DFT results

- low-density amorphous structure of InGaZnO4 at 4.75 grams per cubic centimetre, O atom (bonded to 2 In and 1 Ga; 3.87 Å from the defect) at interstitial H (charge +1; as a hydroxyl; nearest metals Zn at 2.5 Å, In at 2.6 Å, Zn at 2.6 Å, In at 2.8 Å and In at 3.0 Å): LAK on r²SCAN geometries (remark: such values missed their lab check; a learned potential made the glass) C_Q(¹⁷O) 3.29 MHz